DFT results

| compound | symmetry | system | theory | remark | result |
|---|---|---|---|---|---|
| monoclinic (P21/c) HfO2 with Al on 6.25% of the cation sites and Mo on 3.12% of the cation sites | - | stress-free, one quasi-random Hf29Al2MoO64 cell | DFT (r2SCAN) | - | average low-frequency dielectric constant at constant strain 18.4; minimum principal value of the static relative permittivity tensor at fixed strain 15.1; intermediate principal static dielectric constant at constant strain 19.0; maximum principal value of the clamped static dielectric tensor (constant strain) 21.2 |
| TiAl | P4/mmm | L10 structure, in compression along [110], other stresses relaxed | DFT (r2SCAN) | past the first instability in r2SCAN | volumetric strain (expansion positive) under 26% compressive strain -15.2 %; volumetric strain (expansion positive) under 28% compressive strain -16.3 %; volumetric strain (expansion positive) under 30% compressive strain -18.2 % |